First-principles data

Within r²SCAN+rVV10, Gd-doped tetragonal (P42/nmc) HfO2 with Gd on 6.25% of cation sites and compensating vacancies on 1.56% of O sites (in-plane cell vectors of the polar phase's (111) plane scaled by -3% biaxial strain, own orientation of lowest energy, one special quasi-random Hf30Gd2O63 cell) (remark: the tetragonal cell is distorted, and is tetragonal only on average) is found to have a mean Born effective charge of Gd of 4.02 e, a mean Born effective charge of Hf of 5.05 e and a mean Born effective charge of O of -2.53 e.

Within r²SCAN+rVV10, Pca2₁ ZrO2 with 6.25% Gd on cation sites, compensated by vacancies on 1.56% of O sites (film orientation (001), 0% biaxial strain, Zr30Gd2O63 simulation cell, one quasi-random structure) is found to have a mean Born effective charge of Gd of 4.06 e, a mean Born effective charge of Zr of 5.35 e and a mean Born effective charge of O of -2.68 e.

Within r²SCAN+rVV10, polar orthorhombic (Pca21) Hf0.5Zr0.5O2 with Gd on 12.5% of the cation sites and compensating vacancies on 3.12% of the O sites ((001) film at 0% biaxial strain, one quasi-random Hf14Zr14Gd4O62 cell) is found to have a mean Born effective charge of Gd of 4.01 e, a mean Born effective charge of Hf of 5.17 e, a mean Born effective charge of Zr of 5.28 e and a mean Born effective charge of O of -2.62 e.

charge-compensated Gd/Sc co-doped polar orthorhombic ZrO2 (Pca2_1) with Gd on 6.25% and Sc on 6.25% of cation sites and vacancies on 3.12% of O sites (stress-free, Zr28Gd2Sc2O62 SQS supercell, one configuration) was studied in r²SCAN+rVV10 (remark: a more distorted form of the stress-free polar phase is lower), where its mean Born effective charge of Gd equals 4.01 e, its mean Born effective charge of Zr equals 5.31 e, its mean Born effective charge of Sc equals 4.01 e and its mean Born effective charge of O equals -2.66 e.